Computed values

At the RPBE//r2SCAN+rVV10 level, the reaction I* + H* → HI(g) (recombinative desorption) at neighbouring atoms of two dimers in one row (Si-I and Si-H) on Si(001)-(2×1), bare except at the reaction site (A = 2.36 nm² per surface cell) (remark: r2SCAN+rVV10 missed its lab check on barriers; a bare dimer is flat rather than buckled in some state; no saddle was found; the reference surface relaxed to a lower form) shows an activation barrier of 2.06 eV.

According to r2SCAN+rVV10, the etch step (*O)SiCl3 + HF(g) → *OH + SiCl3F(g) (HF breaking the last Si-O back bond; once the site has reacted with 2 HCl) on amorphous SiO₂ with a surface OH density of 4.1 nm⁻² (central Si with r(Si–O) = 1.61 Å and r(Si–Cl) = 2.01, 2.03, 2.04 Å before reaction, scissile bond 1.61 Å, A_cell = 1.45 nm²) (remark: this method missed its lab check on barriers; one patch of a glass that a learned potential made; one site of one small amorphous model; the surface is metastable, as it has a lower form) has an activation barrier (from the adsorbed state) of 1.35 eV, a transition-state energy (relative to the separated reactants) of 0.70 eV and a reverse barrier (from the adsorbed products) of 1.13 eV.